{"compound": "TiMoAl₂", "space_group": "Imm2", "method": "DFT (PBEsol)", "remark": "without LO-TO splitting", "ω_max(Γ) [cm-1]": 366}
{"compound": "PdPt₂Pb₂", "space_group": "R3̄m", "method": "r2SCAN meta-GGA", "remark": "without LO-TO splitting", "ω_max(Γ) [cm-1]": 145}
{"compound": "Ni₃Zn", "space_group": "P4/mmm", "method": "DFT (PBEsol)", "frequency of the lowest Γ-point optical mode (negative values denote imaginary frequencies) [cm-1]": 149.4}
{"compound": "NiAg₃", "space_group": "Pmmm", "method": "DFT-LDA", "average volume per atom [Å³/atom]": 14.7}
{"compound": "AlYSn₂", "space_group": "I4/mmm", "system": "on the lattice of MgYSn2", "method": "DFT (PBEsol)", "remark": "without LO-TO splitting", "ω_max(Γ) [cm-1]": 203}
{"compound": "LiYF4", "space_group": "P4/mmm", "method": "r2SCAN meta-GGA", "mass per unit volume [g/cm³]": 3.949, "mean nearest-neighbour distance [Å]": 2.266, "a-axis length [Å]": 3.734, "c-axis lattice parameter [Å]": 5.181, "average distance from the Li site to its 8 nearest neighbors [Å]": 2.282, "observed": "LiYF4 (scheelite, I41/a): density 3.99 g/cm³"}
{"compound": "BiScO₃ (bismuth scandate)", "space_group": "R3c", "method": "DD-RSH-CAM", "theoretical band-gap energy [eV]": 4.96}
{"compound": "VWCo₂Sb₂", "space_group": "P4̄m2", "method": "optB86b-vdW+SOC", "D(E) averaged from about 0.2 eV below to about 0.2 eV above E_F [states/eV per atom]": 1.010, "max. atomic spin moment m_s [μB]": 2.027, "largest magnitude of the atomic orbital moment μ_L [μB]": 0.065}
{"compound": "Ag3AuS2", "space_group": "R-3m", "method": "DFT (PBEsol)", "theoretical band-gap energy [eV]": 1.68}
{"compound": "ZrS2", "space_group": "R-3m", "method": "rVV10", "mass per unit volume [g/cm³]": 3.640, "mean nearest-neighbour distance [Å]": 2.588, "a-axis length [Å]": 3.707, "c-axis lattice parameter [Å]": 17.86, "average distance from the Zr site to its 6 nearest neighbors [Å]": 2.588, "observed": "ZrS2 (C6 (CdI2 type), P-3m1): density 3.87 g/cm³ (298 K)"}
{"compound": "ZrNb₃C₄", "space_group": "Pmmm", "method": "HSE06 hybrid DFT", "frequency of the lowest Γ-point optical mode (negative values denote imaginary frequencies) [cm-1]": 89.35}
{"compound": "In₂AlN₃", "space_group": "P3m1", "system": "-0.5% uniaxial strain along [0001]", "method": "SevenNet-0+D3(BJ) (machine-learned potential)", "average volume per atom [Å³/atom]": 13.9}
{"compound": "Ga4NP2As", "space_group": "R3m", "method": "AM05", "theoretical band-gap energy [eV]": 0.00}
{"compound": "NaAl₂S₃I", "space_group": "Cm", "method": "r2SCAN meta-GGA", "mass per unit volume [g/cm³]": 2.679, "mean nearest-neighbour distance [Å]": 2.361, "a-axis length [Å]": 12.49, "length of lattice vector b [Å]": 3.753, "c-axis lattice parameter [Å]": 7.977, "interaxial angle β in the conventional cell [deg]": 96.09}
{"compound": "BaPtSi3", "space_group": "I4mm", "method": "r2SCAN meta-GGA", "phonon-induced electrical resistivity parallel to the basal plane at 300 K [μΩ-cm]": 23.07, "phonon-limited resistivity along the c axis at 300 K [μΩ-cm]": 39.17, "EPC constant λ": 0.535, "mean free path of electrons at 300 K [nm]": 6.766, "observed": "electron–phonon coupling constant 0.5 (BaNiSn3 type)"}
{"compound": "ordered Hf₂In₀.₅Ga₀.₅N", "space_group": "P6̄m2", "method": "SevenNet-0 (machine-learned potential)", "frequency of the lowest Γ-point optical mode (negative values denote imaginary frequencies) [cm-1]": 34.76}
{"compound": "La₄N₂O₃", "space_group": "C2/m", "method": "MACE-MPA-0 (machine-learned potential)", "remark": "without LO-TO splitting", "ω_max(Γ) [cm-1]": 537}
{"compound": "ordered In₀.₇₅Ga₀.₂₅P₀.₇₅Sb₀.₂₅", "space_group": "R3m", "system": "-3% uniaxial strain along [1-100]", "method": "PBE0", "theoretical minimum direct band gap [eV]": 1.221, "E_strained − E_unstrained [meV/atom]": 7.303, "stress along the uniaxial loading direction (positive for tension) [GPa]": -2.911}
{"compound": "FrTlIBr", "space_group": "P2/m", "method": "mBEEF", "formation energy [eV atom⁻¹]": -1.40}
{"compound": "MgZnO2", "space_group": "Pmmn", "method": "HSE06+BSE", "n(589 nm) with excitonic effects": 1.979}
{"compound": "HfCu3SeS3", "space_group": "R3m", "method": "DFT (PBEsol)", "D(E) averaged from about 0.4 eV below to about 0.4 eV above E_F [states/eV per atom]": 0.689, "Voigt–Reuss–Hill shear modulus [GPa]": 18.58, "Hill-averaged Young's modulus [GPa]": 47.75, "highest Γ-point phonon frequency of the simulation cell [cm-1]": 379.5, "energy relative to the composition-weighted average of HfCu₃S₄ and HfCu₃Se₄ in their P4̄3m forms [meV/atom]": -3.872, "VRH Poisson's ratio": 0.285}
{"compound": "wolframite-type gallium tantalate", "space_group": "P2/c", "method": "PET-OMat-S (machine-learned potential)", "K_0 [GPa]": 193}
{"compound": "NiCuAl", "space_group": "Imm2", "system": "on the lattice of PtCuAl", "method": "DFT (PBEsol)", "ρ(300 K) [μΩ-cm]": 10.6}
{"compound": "Cu₆TaVSe₈", "space_group": "P4̄m2", "method": "HSE06 hybrid DFT", "theoretical minimum direct band gap [eV]": 2.085}